Formula	Space group	Theory	Remark	Formation energy referenced to the P42/mnm phases of CaAg4P2 and CaAu4P2 [meV/atom]
Au5Ag3Ca2P4	Pm	DFT (PBEsol)	doubtful: the cell and its end members may not have kept one structure	-17.09